DFT results

Calculations on an O atom (bonded to 3 In and 1 Ga; to 2 In and 1 Ga without the defect; 3.33 Å from the defect) at interstitial H (charge -1; as a hydroxyl; nearest metals In at 2.7 Å, In at 2.9 Å, Ga at 3.1 Å, Ga at 3.2 Å and In at 3.2 Å) in amorphous phase of In-Ga-Zn-O with 1:2:1 cation stoichiometry with DFT-r2SCAN (remark: not checked against measurements; a learned potential made the glass; metals trap two of the electrons, and in HSE06 such forms are almost never as stable as charge +1; includes a lasting rearrangement of the glass; without the cell's charged background, about 0.2 eV higher per unit of positive charge; with the core hole its sign may differ) yield an O 1s BE shift (initial state only) vs. mean O BE of the defect-free film of 0.17 eV and an O 1s BE shift (initial state only, same atom, defective minus pristine) of -0.23 eV.

With DFT-r2SCAN, we obtain for an O atom (bonded to 2 In and 1 Ga; 2.82 Å from the defect) at an O vacancy with one H 2.1 Å away (charge -1; as H on metal; the missing O was bonded to 3 Ga; the metals nearest to the vacant site are Ga at 1.7 Å, In at 1.7 Å, Ga at 2.7 Å, Ga at 3.3 Å and Ga at 3.4 Å) in amorphous In-Ga oxide (In:Ga = 1:1) (remark: not checked against measurements; a learned potential made the glass; metals trap two of the electrons, and in HSE06 such forms are almost never as stable as charge +1; includes a lasting rearrangement of the glass; without the cell's charged background, about 0.2 eV higher per unit of positive charge; with the core hole its sign may differ) an O 1s BE shift (initial state only) vs. mean O BE of the defect-free film of 0.37 eV and an O 1s BE shift (initial state only, same atom, defective minus pristine) of -0.16 eV.

With DFT-r2SCAN, we obtain for an O atom (bonded to 1 In, 1 Ga and 2 Zn; 3.18 Å from the defect) at an O vacancy (charge +2; the missing O was bonded to 1 In and 2 Ga; nearest metals Ga at 2.4 Å, In at 2.5 Å, Ga at 2.5 Å, Zn at 2.9 Å and Zn at 3.3 Å) in amorphous phase of In-Ga-Zn-O with 1:3:2 cation stoichiometry (remark: not checked against measurements; a learned potential made the glass; without the cell's charged background, about 0.2 eV higher per unit of positive charge; with the core hole its sign may differ) an O 1s BE shift (initial state only) vs. mean O BE of the defect-free film of 0.42 eV and an O 1s BE shift (initial state only, same atom, defective minus pristine) of -0.21 eV.

Calculations on an O atom (bonded to 1 Ga and 2 Zn; 3.91 Å from the defect) at an O vacancy (charge 0; the missing O was bonded to 2 Ga and 1 Zn; nearest metals Ga at 1.5 Å, Ga at 1.6 Å, Zn at 2.2 Å, Zn at 3.6 Å and Zn at 3.6 Å) in amorphous phase of In-Ga-Zn-O with 1:4:1 cation stoichiometry with DFT-r2SCAN (remark: not checked against measurements; a learned potential made the glass; with the core hole its sign may differ) yield an O 1s BE shift (initial state only) vs. mean O BE of the defect-free film of -0.54 eV and an O 1s BE shift (initial state only, same atom, defective minus pristine) of 0.12 eV.

With DFT-r2SCAN, we obtain for an O atom (bonded to 3 In; 3.07 Å from the defect) at an O vacancy (charge 0; the missing O was bonded to 1 In and 2 Ga; nearest metals In at 1.5 Å, Ga at 1.9 Å, In at 3.2 Å, Ga at 3.2 Å and Ga at 3.4 Å) in amorphous In-Ga oxide (In:Ga = 2:1) (remark: not checked against measurements; a learned potential made the glass; includes a lasting rearrangement of the glass; with the core hole its sign may differ) an O 1s BE shift (initial state only) vs. mean O BE of the defect-free film of -0.31 eV and an O 1s BE shift (initial state only, same atom, defective minus pristine) of -0.07 eV.

With DFT-r2SCAN, we obtain for an O atom (bonded to 1 In and 2 Ga; 3.32 Å from the defect) at an O vacancy with one H 5.5 Å away (charge +1; as H on metal; the missing O was bonded to 1 In and 2 Ga; the metals nearest to the vacant site are Ga at 1.8 Å, Ga at 2.1 Å, In at 2.3 Å, Ga at 2.8 Å and Ga at 3.3 Å) in amorphous In-Ga-Zn oxide (In:Ga:Zn = 2:3:1) (remark: not checked against measurements; a learned potential made the glass; without the cell's charged background, about 0.2 eV higher per unit of positive charge; with the core hole its sign may differ) an O 1s BE shift (initial state only) vs. mean O BE of the defect-free film of -0.07 eV and an O 1s BE shift (initial state only, same atom, defective minus pristine) of 0.00 eV.

Calculations on an O atom (bonded to 1 Ga and 3 Zn; to 1 Ga and 2 Zn without the defect; 2.84 Å from the defect) at interstitial H (charge -1; as a hydroxyl; nearest metals Zn at 2.3 Å, Zn at 2.4 Å, Zn at 2.6 Å, Ga at 2.6 Å and Zn at 2.6 Å) in amorphous Ga-Zn oxide (Ga:Zn = 1:5) with DFT-r2SCAN (remark: not checked against measurements; a learned potential made the glass; metals trap two of the electrons, and in HSE06 such forms are almost never as stable as charge +1; includes a lasting rearrangement of the glass; without the cell's charged background, about 0.2 eV higher per unit of positive charge; with the core hole its sign may differ) yield an O 1s BE shift (initial state only) vs. mean O BE of the defect-free film of 0.04 eV and an O 1s BE shift (initial state only, same atom, defective minus pristine) of 0.70 eV.

Calculations on an O atom (bonded to 1 In, 1 Ga and 1 Zn; 2.85 Å from the defect) at an O vacancy holding one H (charge +1; as H on metal; the missing O was bonded to 1 Ga and 3 Zn; nearest metals Zn at 1.8 Å, Zn at 1.8 Å, Zn at 2.7 Å, Zn at 2.9 Å and Ga at 2.9 Å) in amorphous phase of In-Ga-Zn-O with 1:3:6 cation stoichiometry with DFT-r2SCAN (remark: not checked against measurements; a learned potential made the glass; includes a lasting rearrangement of the glass; without the cell's charged background, about 0.2 eV higher per unit of positive charge; with the core hole its sign may differ) yield an O 1s BE shift (initial state only) vs. mean O BE of the defect-free film of 0.02 eV and an O 1s BE shift (initial state only, same atom, defective minus pristine) of -0.01 eV.

With DFT-r2SCAN, we obtain for an O atom (bonded to 4 Zn; 2.92 Å from the defect) at interstitial H (charge -1; as H on metal; nearest metals Zn at 1.6 Å, Zn at 1.8 Å, Zn at 2.5 Å, In at 2.9 Å and Zn at 3.3 Å) in non-crystalline In-Zn oxide of metal composition In:Zn = 1:2 (remark: not checked against measurements; a learned potential made the glass; usually not the lowest form at this charge; without the cell's charged background, about 0.2 eV higher per unit of positive charge; with the core hole its sign may differ) an O 1s BE shift (initial state only) vs. mean O BE of the defect-free film of 0.23 eV and an O 1s BE shift (initial state only, same atom, defective minus pristine) of 0.16 eV.

With DFT-r2SCAN, we obtain for an O atom (bonded to 3 In; 3.60 Å from the defect) at an O vacancy (charge 0; the missing O was bonded to 3 In and 1 Zn; nearest metals Zn at 1.6 Å, In at 2.0 Å, In at 2.0 Å, In at 2.9 Å and In at 3.1 Å) in amorphous In-Zn oxide (In:Zn = 1:1) (remark: not checked against measurements; a learned potential made the glass; with the core hole its sign may differ) an O 1s BE shift (initial state only) vs. mean O BE of the defect-free film of -0.23 eV and an O 1s BE shift (initial state only, same atom, defective minus pristine) of 0.01 eV.

With DFT-r2SCAN, we obtain for an O atom (bonded to 3 In; 3.40 Å from the defect) at interstitial H (charge -1; as a hydroxyl; nearest metals In at 2.6 Å, In at 2.7 Å, In at 2.7 Å, In at 2.8 Å and In at 2.9 Å) in amorphous form of In2O3 (remark: not checked against measurements; a learned potential made the glass; it may ionize in a larger cell; metals trap two of the electrons, and in HSE06 such forms are almost never as stable as charge +1; includes a lasting rearrangement of the glass; without the cell's charged background, about 0.2 eV higher per unit of positive charge; with the core hole its sign may differ) an O 1s BE shift (initial state only) vs. mean O BE of the defect-free film of -0.79 eV and an O 1s BE shift (initial state only, same atom, defective minus pristine) of -0.16 eV.

With DFT-r2SCAN, we obtain for an O atom (bonded to 2 In and 2 Ga; 3.03 Å from the defect) at an O vacancy holding two H (charge +2; as one H on metal and a hydroxyl; the missing O was bonded to 1 In, 1 Ga and 1 Zn; nearest metals Zn at 1.9 Å, Ga at 1.9 Å, In at 2.3 Å, Ga at 3.3 Å and In at 3.7 Å) in amorphous phase of In-Ga-Zn-O with 3:2:1 cation stoichiometry (remark: not checked against measurements; a learned potential made the glass; without the cell's charged background, about 0.2 eV higher per unit of positive charge; with the core hole its sign may differ) an O 1s BE shift (initial state only) vs. mean O BE of the defect-free film of 0.53 eV and an O 1s BE shift (initial state only, same atom, defective minus pristine) of 0.15 eV.

Calculations on an O atom (bonded to 4 In; 2.89 Å from the defect) at interstitial H (charge -1; as H on metal; nearest metals In at 1.7 Å, In at 2.5 Å, In at 3.1 Å, In at 3.3 Å and In at 3.4 Å) in non-crystalline In-Zn oxide of metal composition In:Zn = 5:1 with DFT-r2SCAN (remark: not checked against measurements; a learned potential made the glass; usually not the lowest form at this charge; includes a lasting rearrangement of the glass; without the cell's charged background, about 0.2 eV higher per unit of positive charge; with the core hole its sign may differ) yield an O 1s BE shift (initial state only) vs. mean O BE of the defect-free film of -0.11 eV and an O 1s BE shift (initial state only, same atom, defective minus pristine) of -0.25 eV.

With DFT-r2SCAN, we obtain for an O atom (bonded to 1 Ga and 2 Zn; 3.64 Å from the defect) at an O vacancy (charge +2; the missing O was bonded to 3 Ga; nearest metals Ga at 1.8 Å, Ga at 2.2 Å, Ga at 2.5 Å, Zn at 2.9 Å and Zn at 3.8 Å) in amorphous Ga-Zn oxide (Ga:Zn = 1:1) (remark: not checked against measurements; a learned potential made the glass; includes a lasting rearrangement of the glass; without the cell's charged background, about 0.2 eV higher per unit of positive charge; with the core hole its sign may differ) an O 1s BE shift (initial state only) vs. mean O BE of the defect-free film of -0.49 eV and an O 1s BE shift (initial state only, same atom, defective minus pristine) of 0.00 eV.

With DFT-r2SCAN, we obtain for an O atom (bonded to 2 Ga and 1 Zn; 2.87 Å from the defect) at an O vacancy holding one H (charge -1; as H on metal; the missing O was bonded to 3 Ga; nearest metals Ga at 1.5 Å, Ga at 2.0 Å, Zn at 2.7 Å, Ga at 2.8 Å and Zn at 3.4 Å) in non-crystalline Ga-Zn oxide of metal composition Ga:Zn = 2:1 (remark: not checked against measurements; a learned potential made the glass; metals trap two of the electrons; without the cell's charged background, about 0.2 eV higher per unit of positive charge; with the core hole its sign may differ) an O 1s BE shift (initial state only) vs. mean O BE of the defect-free film of -0.33 eV and an O 1s BE shift (initial state only, same atom, defective minus pristine) of -0.12 eV.

Calculations on an O atom (bonded to 1 Ga and 2 Zn; 2.59 Å from the defect) at interstitial H (charge -1; as H on metal; nearest metals Ga at 1.7 Å, Zn at 1.7 Å, Ga at 2.6 Å, Zn at 2.9 Å and Zn at 3.3 Å) in non-crystalline Ga-Zn oxide of metal composition Ga:Zn = 1:2 with DFT-r2SCAN (remark: not checked against measurements; a learned potential made the glass; usually not the lowest form at this charge; without the cell's charged background, about 0.2 eV higher per unit of positive charge; with the core hole its sign may differ) yield an O 1s BE shift (initial state only) vs. mean O BE of the defect-free film of -0.01 eV and an O 1s BE shift (initial state only, same atom, defective minus pristine) of -0.14 eV.

With DFT-r2SCAN, we obtain for an O atom (bonded to 2 Ga and 1 Zn; 2.72 Å from the defect) at interstitial H (charge -1; as H on metal; nearest metals Zn at 1.7 Å, Ga at 1.7 Å, Zn at 2.5 Å, Ga at 2.9 Å and Ga at 3.1 Å) in non-crystalline Ga-Zn oxide of metal composition Ga:Zn = 5:1 (remark: not checked against measurements; a learned potential made the glass; usually not the lowest form at this charge; without the cell's charged background, about 0.2 eV higher per unit of positive charge; with the core hole its sign may differ) an O 1s BE shift (initial state only) vs. mean O BE of the defect-free film of -0.32 eV and an O 1s BE shift (initial state only, same atom, defective minus pristine) of 0.00 eV.

With DFT-r2SCAN, we obtain for an O atom (bonded to 1 In, 2 Ga and 1 Zn; 3.34 Å from the defect) at interstitial H (charge -1; as H on metal; nearest metals Zn at 1.7 Å, In at 1.9 Å, Zn at 2.9 Å, Zn at 3.4 Å and Ga at 3.5 Å) in amorphous phase of In-Ga-Zn-O with 2:1:3 cation stoichiometry (remark: not checked against measurements; a learned potential made the glass; usually not the lowest form at this charge; includes a lasting rearrangement of the glass; without the cell's charged background, about 0.2 eV higher per unit of positive charge; with the core hole its sign may differ) an O 1s BE shift (initial state only) vs. mean O BE of the defect-free film of 0.23 eV and an O 1s BE shift (initial state only, same atom, defective minus pristine) of -0.05 eV.

Calculations on an O atom (bonded to 3 In and 1 Zn; 3.50 Å from the defect) at interstitial H (charge -1; as H on metal; nearest metals Zn at 1.6 Å, Zn at 2.2 Å, Zn at 2.7 Å, In at 2.8 Å and Zn at 3.0 Å) in non-crystalline In-Zn oxide of metal composition In:Zn = 2:1 with DFT-r2SCAN (remark: not checked against measurements; a learned potential made the glass; usually not the lowest form at this charge; includes a lasting rearrangement of the glass; without the cell's charged background, about 0.2 eV higher per unit of positive charge; with the core hole its sign may differ) yield an O 1s BE shift (initial state only) vs. mean O BE of the defect-free film of -0.23 eV and an O 1s BE shift (initial state only, same atom, defective minus pristine) of -0.04 eV.

With DFT-r2SCAN, we obtain for an O atom (bonded to 3 Ga; 2.47 Å from the defect) at an O vacancy holding two H (charge +2; as one H on metal and a hydroxyl; the missing O was bonded to 2 Ga; nearest metals Ga at 1.8 Å, Ga at 2.0 Å, Ga at 2.7 Å, In at 3.3 Å and In at 3.5 Å) in non-crystalline In-Ga oxide of metal composition In:Ga = 1:2 (remark: not checked against measurements; a learned potential made the glass; without the cell's charged background, about 0.2 eV higher per unit of positive charge; with the core hole its sign may differ) an O 1s BE shift (initial state only) vs. mean O BE of the defect-free film of 0.17 eV and an O 1s BE shift (initial state only, same atom, defective minus pristine) of 0.36 eV.

Calculations on an O atom (bonded to 1 In and 2 Ga; 3.61 Å from the defect) at an O vacancy (charge +2; the missing O was bonded to 1 In and 2 Ga; nearest metals Ga at 2.5 Å, In at 2.7 Å, In at 3.4 Å, Ga at 3.6 Å and Ga at 3.7 Å) in non-crystalline In-Ga oxide of metal composition In:Ga = 1:5 with DFT-r2SCAN (remark: not checked against measurements; a learned potential made the glass; includes a lasting rearrangement of the glass; without the cell's charged background, about 0.2 eV higher per unit of positive charge; with the core hole its sign may differ) yield an O 1s BE shift (initial state only) vs. mean O BE of the defect-free film of 0.35 eV and an O 1s BE shift (initial state only, same atom, defective minus pristine) of 0.14 eV.

Calculations on an O atom (bonded to 1 In and 3 Zn; to 1 In and 2 Zn without the defect; 3.93 Å from the defect) at interstitial H (charge +1; as a hydroxyl; nearest metals Zn at 2.2 Å, In at 2.5 Å, Zn at 2.5 Å, In at 2.5 Å and In at 2.6 Å) in amorphous phase of In-Ga-Zn-O with 5:1:6 cation stoichiometry with DFT-r2SCAN (remark: not checked against measurements; a learned potential made the glass; without the cell's charged background, about 0.2 eV higher per unit of positive charge; with the core hole its sign may differ) yield an O 1s BE shift (initial state only) vs. mean O BE of the defect-free film of -0.09 eV and an O 1s BE shift (initial state only, same atom, defective minus pristine) of 0.33 eV.

Calculations on an O atom (bonded to 1 In, 1 Ga and 1 Zn; 2.65 Å from the defect) at two interstitial H from a split H2 (charge 0; as one H on metal and a hydroxyl; the metals nearest to either H are Zn at 1.6 Å, Ga at 2.4 Å, Zn at 2.5 Å, Ga at 2.6 Å and Zn at 2.7 Å) in low-density amorphous structure of InGaZnO4 at 5.53 grams per cubic centimetre with DFT-r2SCAN (remark: not checked against measurements; a learned potential made the glass; with the core hole its sign may differ) yield an O 1s BE shift (initial state only) vs. mean O BE of the defect-free film of -0.23 eV and an O 1s BE shift (initial state only, same atom, defective minus pristine) of 0.02 eV.

Calculations on an O atom (neighbours Ga at 1.88 Å (which has 4 O), In at 2.09 Å (5 O), In at 2.15 Å (5 O); 2.45 Å from the defect) at an O vacancy holding one H (charge +1; as H on metal; the missing O was bonded to 3 In and 1 Ga; nearest metals Ga at 1.8 Å, In at 2.2 Å, In at 2.3 Å, In at 2.8 Å and Ga at 3.4 Å) in non-crystalline In-Ga oxide of metal composition In:Ga = 3:1 with DFT-r2SCAN (remark: not checked against measurements; a learned potential made the glass; without the cell's charged background, about 0.2 eV higher per unit of positive charge; with the core hole its sign may differ) yield an O 1s BE shift (initial state only) vs. mean O BE of the defect-free film of 0.52 eV and an O 1s BE shift (initial state only, same atom, defective minus pristine) of 0.47 eV.

Calculations on an O atom (bonded to 4 In; 2.93 Å from the defect) at an O vacancy (charge +2; the missing O was bonded to 2 In and 1 Ga; nearest metals Ga at 2.1 Å, In at 2.2 Å, In at 2.3 Å, In at 3.2 Å and Zn at 3.3 Å) in amorphous In-Ga-Zn oxide (In:Ga:Zn = 3:1:1) with DFT-r2SCAN (remark: not checked against measurements; a learned potential made the glass; includes a lasting rearrangement of the glass; without the cell's charged background, about 0.2 eV higher per unit of positive charge; with the core hole its sign may differ) yield an O 1s BE shift (initial state only) vs. mean O BE of the defect-free film of 0.20 eV and an O 1s BE shift (initial state only, same atom, defective minus pristine) of -0.08 eV.

Calculations on an O atom (bonded to 1 In and 3 Zn; 2.76 Å from the defect) at two interstitial H from a split H2 (charge 0; as one H on metal and a hydroxyl; the metals nearest to either H are Zn at 1.6 Å, Zn at 1.7 Å, Zn at 2.5 Å, Zn at 2.5 Å and In at 2.7 Å) in amorphous In-Zn oxide (In:Zn = 1:3) with DFT-r2SCAN (remark: not checked against measurements; a learned potential made the glass; includes a lasting rearrangement of the glass; with the core hole its sign may differ) yield an O 1s BE shift (initial state only) vs. mean O BE of the defect-free film of 0.13 eV and an O 1s BE shift (initial state only, same atom, defective minus pristine) of 0.15 eV.

Calculations on an O atom (bonded to 2 In and 2 Zn; to 2 In and 1 Zn without the defect; 3.00 Å from the defect) at an O vacancy holding two H (charge +2; as one H on metal and a hydroxyl; the missing O was bonded to 1 In, 1 Ga and 1 Zn; nearest metals Ga at 1.7 Å, In at 2.3 Å, Zn at 2.4 Å, In at 3.3 Å and Zn at 3.4 Å) in amorphous In-Ga-Zn oxide (In:Ga:Zn = 2:1:2) with DFT-r2SCAN (remark: not checked against measurements; a learned potential made the glass; without the cell's charged background, about 0.2 eV higher per unit of positive charge; with the core hole its sign may differ) yield an O 1s BE shift (initial state only) vs. mean O BE of the defect-free film of 0.05 eV and an O 1s BE shift (initial state only, same atom, defective minus pristine) of 0.68 eV.

Calculations on an O atom (bonded to 3 In; 3.39 Å from the defect) at interstitial H (charge -1; as a hydroxyl; nearest metals In at 2.6 Å, In at 2.6 Å, In at 2.7 Å, Ga at 3.1 Å and In at 3.1 Å) in amorphous phase of In-Ga-Zn-O with 4:1:1 cation stoichiometry with DFT-r2SCAN (remark: not checked against measurements; a learned potential made the glass; metals trap two of the electrons, and in HSE06 such forms are almost never as stable as charge +1; includes a lasting rearrangement of the glass; without the cell's charged background, about 0.2 eV higher per unit of positive charge; with the core hole its sign may differ) yield an O 1s BE shift (initial state only) vs. mean O BE of the defect-free film of -0.43 eV and an O 1s BE shift (initial state only, same atom, defective minus pristine) of 0.12 eV.

Calculations on an O atom (bonded to 3 Ga; 3.06 Å from the defect) at an O vacancy (charge 0; the missing O was bonded to 3 Ga; nearest metals Ga at 1.4 Å, Ga at 1.7 Å, Ga at 2.3 Å, Ga at 3.3 Å and Ga at 3.4 Å) in amorphous form of Ga2O3 with DFT-r2SCAN (remark: not checked against measurements; a learned potential made the glass; includes a lasting rearrangement of the glass; with the core hole its sign may differ) yield an O 1s BE shift (initial state only) vs. mean O BE of the defect-free film of -0.32 eV and an O 1s BE shift (initial state only, same atom, defective minus pristine) of -0.18 eV.

Calculations on an O atom (bonded to 1 In and 3 Zn; 3.55 Å from the defect) at interstitial H (charge -1; as a hydroxyl; nearest metals Zn at 2.4 Å, Zn at 2.4 Å, Zn at 2.5 Å, Zn at 2.6 Å and Zn at 2.6 Å) in non-crystalline In-Zn oxide of metal composition In:Zn = 1:5 with DFT-r2SCAN (remark: not checked against measurements; a learned potential made the glass; it may ionize in a larger cell; metals trap two of the electrons, and in HSE06 such forms are almost never as stable as charge +1; includes a lasting rearrangement of the glass; without the cell's charged background, about 0.2 eV higher per unit of positive charge; with the core hole its sign may differ) yield an O 1s BE shift (initial state only) vs. mean O BE of the defect-free film of 0.03 eV and an O 1s BE shift (initial state only, same atom, defective minus pristine) of -0.06 eV.

Calculations on an O atom (bonded to 1 In and 2 Ga; 3.36 Å from the defect) at interstitial H (charge -1; as a hydroxyl; nearest metals Zn at 2.4 Å, Zn at 2.5 Å, In at 2.7 Å, In at 3.0 Å and Zn at 3.1 Å) in amorphous phase of In-Ga-Zn-O with 5:1:3 cation stoichiometry with DFT-r2SCAN (remark: not checked against measurements; a learned potential made the glass; it may ionize in a larger cell; metals trap two of the electrons, and in HSE06 such forms are almost never as stable as charge +1; without the cell's charged background, about 0.2 eV higher per unit of positive charge; with the core hole its sign may differ) yield an O 1s BE shift (initial state only) vs. mean O BE of the defect-free film of -0.27 eV and an O 1s BE shift (initial state only, same atom, defective minus pristine) of 0.00 eV.